First-principles data

aqueous cleavage of the Ge-O bond of GeH2(GeH3)-OH (a cluster model of germanium) by water, 3 additional explicit water molecules, pure water, associative mechanism
functional: ωB97M-V/SMD//B3LYP-D4
remark: this method missed its lab check
in vacuo electronic energy contribution to the free energy of activation at 25 °C: 86.4 kJ/mol
solvation part of ΔG_act (continuum model, T = 25 °C): -25.9 kJ/mol
ΔZPE term of the free-energy barrier ΔG‡ at 25 °C: -0.2 kJ/mol
thermal contribution to the activation enthalpy (excluding zero-point energy) at 25 °C: 0.1 kJ/mol
entropy term (-TΔS) of the free energy barrier at 25 °C: 41.5 kJ/mol

aqueous-phase scission of the silicon–oxygen bond in Si(OH)₂F-OSiH₃ (a molecular model for SiO₂) by H₃PO₄, with 4 extra explicit water molecules and 1 M etchant, via an associative route
functional: ωB97M-V/SMD//B3LYP-D4
remark: this method missed its lab check
in vacuo electronic energy contribution to the free energy of activation at 25 °C: -34.2 kJ/mol
solvation part of ΔG_act (continuum model, T = 25 °C): 27.4 kJ/mol
ΔZPE term of the free-energy barrier ΔG‡ at 25 °C: 10.8 kJ/mol
thermal contribution to the activation enthalpy (excluding zero-point energy) at 25 °C: -3.7 kJ/mol
entropy term (-TΔS) of the free energy barrier at 25 °C: 63.4 kJ/mol

aqueous-phase scission of the silicon–oxygen bond in SiF₃-OSiH₃ (a molecular model for SiO₂) by H₃PO₄, with 4 extra explicit water molecules and 1 M etchant, via an associative route
functional: ωB97M-V/SMD//B3LYP-D4
remark: this method missed its lab check
in vacuo electronic energy contribution to the free energy of activation at 25 °C: 8.5 kJ/mol
solvation part of ΔG_act (continuum model, T = 25 °C): -44.1 kJ/mol
ΔZPE term of the free-energy barrier ΔG‡ at 25 °C: 11.1 kJ/mol
thermal contribution to the activation enthalpy (excluding zero-point energy) at 25 °C: -5.0 kJ/mol
entropy term (-TΔS) of the free energy barrier at 25 °C: 68.0 kJ/mol

the aqueous oxidation of the Si-Si bond of SiH(OH)-Si on an edge of a ten-atom cage cut from silicon and capped with H, as on a (100) face (a cluster model of silicon) by H2O2 with HF, 3 further explicit waters, etchant at 1 mol/L, its parts already together, multistep oxidation
functional: ωB97M-V/SMD//B3LYP-D4
remark: this method missed its lab check
in vacuo electronic energy contribution to the free energy of activation at 25 °C: 13.7 kJ/mol
solvation part of ΔG_act (continuum model, T = 25 °C): 13.2 kJ/mol
ΔZPE term of the free-energy barrier ΔG‡ at 25 °C: -4.2 kJ/mol
thermal contribution to the activation enthalpy (excluding zero-point energy) at 25 °C: 4.4 kJ/mol
entropy term (-TΔS) of the free energy barrier at 25 °C: 46.6 kJ/mol

reaction SiH(OH)(SiH₂)₅ + HF₂⁻ in water that cleaves the ring Si-Si bond SiH(OH)-SiH₂ (cluster model of amorphous silicon), with 3 extra explicit water molecules and 1 M etchant, via an associative route
functional: ωB97M-V/SMD//B3LYP-D4
remark: this method missed its lab check
in vacuo electronic energy contribution to the free energy of activation at 25 °C: -104.3 kJ/mol
solvation part of ΔG_act (continuum model, T = 25 °C): 95.0 kJ/mol
ΔZPE term of the free-energy barrier ΔG‡ at 25 °C: 7.3 kJ/mol
thermal contribution to the activation enthalpy (excluding zero-point energy) at 25 °C: 0.3 kJ/mol
entropy term (-TΔS) of the free energy barrier at 25 °C: 53.2 kJ/mol

the aqueous oxidation of the Ge-Si bond of GeH(OH)2-SiH3 (a cluster model of SiGe) by ClO⁻, 3 further explicit waters, etchant at 1 mol/L, multistep oxidation
functional: ωB97M-V/SMD//B3LYP-D4
remark: this method missed its lab check; only the oxidant's O transfer was searched, and its Cl transfer may be much faster; ωB97M-V's barriers for Ge and SiGe are far above those from measured etch rates
in vacuo electronic energy contribution to the free energy of activation at 25 °C: -95.5 kJ/mol
solvation part of ΔG_act (continuum model, T = 25 °C): 69.1 kJ/mol
ΔZPE term of the free-energy barrier ΔG‡ at 25 °C: 16.4 kJ/mol
thermal contribution to the activation enthalpy (excluding zero-point energy) at 25 °C: -5.4 kJ/mol
entropy term (-TΔS) of the free energy barrier at 25 °C: 65.8 kJ/mol

GeH(GeH₃)(OH)-GeH₃ as a germanium cluster model, Ge-Ge bond oxidized by CH3CO3H(aq) with HF(aq), multi-step oxidation pathway, 3 extra explicit waters, 1 mol L⁻¹ pre-associated etchant
functional: ωB97M-V/SMD//B3LYP-D4
remark: this method missed its lab check; B3LYP-D4 and ωB97M-V disagree, so the saddle may be misplaced; probably too high, as this functional overestimates saddles with a long O-O bond; ωB97M-V's barriers for Ge and SiGe are far above those from measured etch rates
in vacuo electronic energy contribution to the free energy of activation at 25 °C: 82.9 kJ/mol
solvation part of ΔG_act (continuum model, T = 25 °C): -23.9 kJ/mol
ΔZPE term of the free-energy barrier ΔG‡ at 25 °C: -0.5 kJ/mol
thermal contribution to the activation enthalpy (excluding zero-point energy) at 25 °C: 4.7 kJ/mol
entropy term (-TΔS) of the free energy barrier at 25 °C: 46.9 kJ/mol

aqueous cleavage of the Si-O bond of SiF3-OAl(OH)3⁻ (a cluster model of a silicate of Al) by HF with H3O⁺, associative reaction path, 1 M etchant as a preformed complex, 3 added explicit waters
functional: ωB97M-V/SMD//B3LYP-D4
remark: this method missed its lab check; the metal has fewer neighbors than in many solids, so may react far more easily than its film; the metal may hold too few waters; forms with a further bridge, which can be much lower, were left out
in vacuo electronic energy contribution to the free energy of activation at 25 °C: 7.3 kJ/mol
solvation part of ΔG_act (continuum model, T = 25 °C): 39.4 kJ/mol
ΔZPE term of the free-energy barrier ΔG‡ at 25 °C: -2.8 kJ/mol
thermal contribution to the activation enthalpy (excluding zero-point energy) at 25 °C: 1.0 kJ/mol
entropy term (-TΔS) of the free energy barrier at 25 °C: -3.3 kJ/mol